First-principles data

SrAl2Ge2 (Fmmm) by PBEsol → bulk modulus B0 52 GPa
dicesium uranium hexabromide (Fm-3m), Ta atom occupying a U lattice site, 1 in 4 by PBEsol → calculated largest energy gap near the Fermi level 2.194 eV, calculated energy gap between occupied and unoccupied states 0.000 eV
Zr4N3 (R3m), neutral missing N atom (site 1 of 3), 28-atom cell by LDA → average DOS within approximately ±0.4 eV of the Fermi level 0.524 states/eV per atom
V2TaNb2C5 (C2/m), neutral missing C atom (next to 2 Nb and 4 V), 30-atom cell, from the pure elements by PET-OMAD-S (machine-learned potential) → ΔEf -0.6 eV
RbNaSe (P4/nmm), (100) surface, 4.8 Å film by MGGAC → valence band maximum below the vacuum level 2.9 eV
CeAgCd2(110) (Fm-3m), 5.0 Å film by MVS → average DOS within approximately ±0.2 eV of the Fermi level 0.439 states/eV per atom, spin polarization around the Fermi energy 26.86 %, largest on-site spin moment 1.128 μ_B
Mg2PdZn5 (I4/mmm), Mn substituting for Mg, 1 in 8 by r2SCAN → substitutional energy 0.0 eV
Zr5TaAsN5 (P1), middle pair by r2SCAN (remark: doubtful: the reference from which the result counts may be unsound) → E(pair) − E(isolated defects) -1.132 eV
Cd3ZnSn2O8 (Pm), neutral missing O atom (site 3 of 8), 28-atom cell, from the pure elements by r2SCAN → ΔEf 3.9 eV
BeZnS2(11-20) (Cm), 7.2 Å film by HSEsol → calculated band gap Eg 4.2 eV
VFe2Pt9 (P4/mmm), neutral vanadium antisite on the Pt site (site 1 of 4), 48-atom cell by SOGGA11 (remark: doubtful) → average DOS within approximately ±0.4 eV of the Fermi level 1.137 states/eV per atom, spin polarization around the Fermi energy -28.44 %, total spin magnetic moment of the cell 35.34 μ_B, largest on-site spin moment 3.276 μ_B
Ca2BiF(110) (P21/c), 10.6 Å film by r2SCAN → conduction band minimum below the vacuum level 2.8 eV